{"formula": "Tl2Se5", "sg": "C2/m, #12", "case": "(010) slab, 12.3 Å thick film", "xc": "GGA-PBEsol", "remark": "doubtful: the gap is so narrow that the bands may be crossed or inverted", "calculated min. direct gap [eV]": 0.299}
{"formula": "ordered GaP0.5As0.5", "sg": "R-3m, #166", "xc": "HSE06", "calculated min. direct gap [eV]": 1.734, "expt.": "GaP0.5As0.5 (alloy, F-43m): smallest direct gap = 2.04 eV (polycrystal, 1e+17 carriers per cm³, 300 K, electroreflectance)"}
{"formula": "ZrCu4S4", "sg": "I-42m, #121", "case": "(001) slab, 10.7 Å thick film", "xc": "GGA-PBEsol", "calculated min. direct gap [eV]": 1.287}
{"formula": "CdPb4S3Se2", "sg": "I4mm, #107", "xc": "HSE06", "calculated min. direct gap [eV]": 1.090}
{"formula": "Al2In3As4Sb", "sg": "Imm2, #44", "xc": "r²SCAN", "calculated min. direct gap [eV]": 0.634}
{"formula": "SnHfS3Se", "sg": "Imm2, #44", "case": "(110) slab, 5.2 Å thick film", "xc": "HSE06", "calculated min. direct gap [eV]": 2.032}
{"formula": "LiCN4H2O", "sg": "P-1, #2", "case": "2D sheet, 2L", "xc": "r2SCAN+D4", "calculated min. direct gap [eV]": 4.737}
{"formula": "PbAt2", "sg": "R-3m, #166", "xc": "HISS+SOC", "calculated min. direct gap [eV]": 0.830}